Formula & Symmetry & System & Functional & Remark & Defect formation enthalpy with the Fermi energy at midgap [eV] \\
\hline
CuPt-ordered In$_{0.5}$Ga$_{0.5}$P & R3m & In on the Ga site, in the growth that favours it most & r²SCAN with HSE06 band edges & Its formation energy is below zero at every Fermi level, so either the crystal takes up this defect in bulk, or a competing phase that would limit it isn't listed & -0.15 \\
Ba2SrTeO6 & R-3 & K on Ba's site, in the growth that favours it most & r²SCAN with HSE06 band edges & further charges may be stable & -0.67 \\